Computed values

Crystal & Theory & Result \\
\hline
the gas-phase protolysis TaF3I2 + HI → TaF2I3 + HF & ωB97X-D3(BJ) & new Ta–I bond length in the first product 2.61 Å; Mayer bond order of the new Ta-I bond in the first product 1.21; Hirshfeld atomic charge of tantalum in product 1 0.54 e; r(H–F) for the bond formed in the second product 0.93 Å; H–F Mayer bond order in the second product (new bond) 0.97 \\
reaction of TaBr₃I₂ with HI to form TaBr₂I₃ and HBr in the gas phase & ωB97X-D3(BJ) & new Ta–I bond length in the first product 2.61 Å; Mayer bond order of the new Ta-I bond in the first product 1.26; Hirshfeld atomic charge of tantalum in product 1 0.39 e; r(H–Br) for the bond formed in the second product 1.42 Å; H–Br Mayer bond order in the second product (new bond) 0.99 \\